Calculated properties

When Pd4Ta [I4/m] is calculated with PBEsol, the K0 is 226 GPa.
We ran r2SCAN on AcCs2F6Na [Fm-3m] and found that its K0 is 33 GPa.
When GaLaPr4 [P4/mmm] is calculated with r2SCAN, the K0 is 35 GPa.
We ran PBEsol on TiMoN2 [Pmmn] and found that its K0 is 338 GPa.
We ran r2SCAN on Br5GeNbO [Cm] and found that its K0 is 7 GPa.
When MoCoGa [F-43m] is calculated with r2SCAN, the K0 is 202 GPa.
When Ag2HgSe2SnTe2 [C2] is calculated with r2SCAN+rVV10, the K0 is 36 GPa.
We ran r2SCAN on Ag2CuIn3Mg8 [P4/mmm] and found that its K0 is 53 GPa.